Calculated properties

Sc2TaNbO8 in P2 by DD-RSH-CAM => median ħω of optical transitions 10.14 eV
ZnCd4Se2S3 in C2 by r2SCAN meta-GGA => median ħω of optical transitions 5.883 eV, mixing enthalpy with respect to I-4 ZnCd4Se5 and I-4 ZnCd4S5 3.633 meV atom⁻¹
Cd2Nb2O7 in C2/m by HSE06 hybrid DFT => median ħω of optical transitions 8.922 eV
YCuW2O8 in P-1 by DFT (PBEsol) => median ħω of optical transitions 5.945 eV
ullmannite-type IrSbSe in P213 by HSEsol => median ħω of optical transitions 4.177 eV
As3Mg2Sb in No. 36 by sX-LDA => median ħω of optical transitions 3.405 eV
Mg4OSe3 in No. 221 by r2SCAN meta-GGA => median ħω of optical transitions 6.886 eV
β-tellurium(VI) oxide by SCAN => median ħω of optical transitions 8.708 eV
NaO5PTe in No. 2 by LC-ωPBE => median ħω of optical transitions 16.63 eV
Au2BaS2Se2Si in No. 18 by DD-r2SCANH => median ħω of optical transitions 6.427 eV
Cd4S5Zn in No. 82 by mBJ => median ħω of optical transitions 7.282 eV
BiNa3O4 in No. 139 by DD-r2SCANH => median ħω of optical transitions 7.503 eV
OSe2 in No. 5 by r2SCAN+rVV10 => median ħω of optical transitions 4.086 eV
Ag2Cu2Te4Ti in No. 5 by revPBE0 => median ħω of optical transitions 4.513 eV
S3SnSr2 in No. 15 by r2SCAN meta-GGA => median ħω of optical transitions 4.705 eV
Cd2O4Ti in No. 95 by HSE06 hybrid DFT => median ħω of optical transitions 7.699 eV
Ag2CuTe4V in No. 111 by HSE06 hybrid DFT => median ħω of optical transitions 4.000 eV
AlB4P3Sb2 in No. 160 by HSE12s => median ħω of optical transitions 5.582 eV
AlAsGa5N5 in No. 143, indium on the gallium site (site 3 of 3), 6.67% In by TASK => median ħω of optical transitions 7.582 eV
CaMgSn2P4O16 in C2/m by DFT (PBEsol) => median ħω of optical transitions 10.87 eV, mixing enthalpy with respect to C2/m CaSnP2O8 and C2/m MgSnP2O8 17.76 meV atom⁻¹
SSe3Sn4 in No. 8 by r2SCAN+rVV10 => median ħω of optical transitions 2.713 eV, mixing enthalpy with respect to Cmcm SnSe and Cmcm SnS 0.698 meV atom⁻¹
Ag2GeS3 in No. 36 by SCAN => median ħω of optical transitions 5.054 eV
LiNbO3-type magnesium metatitanate in No. 161 by DFT (PBEsol) => median ħω of optical transitions 6.381 eV
AuAgF6 in R-3 by r2SCAN meta-GGA => median ħω of optical transitions 1.016 eV
calcium dihydride (CaH2) in No. 225 by r2SCAN0 => median ħω of optical transitions 8.584 eV
Pb2SSeSn2Te2 in No. 6 by HSE06 hybrid DFT => median ħω of optical transitions 2.100 eV
Ag2MgS4Si in No. 42 by r2SCAN meta-GGA => median ħω of optical transitions 6.689 eV
Lu4OS3Te3 in No. 5 by DFT (PBEsol) => median ħω of optical transitions 3.614 eV
RbTl2TaSe4 in I-42m by HSE06 hybrid DFT => median ħω of optical transitions 5.271 eV
Lu4O4Te3 in No. 12 by HSE06 hybrid DFT (remark: doubtful: the k-mesh, or the interpolation on it, may be too coarse) => median ħω of optical transitions 2.183 eV
H4K3NaS4 in No. 1 by TASK => median ħω of optical transitions 11.13 eV
O14PbSrTi6 in No. 6 by HSE06 hybrid DFT => median ħω of optical transitions 7.714 eV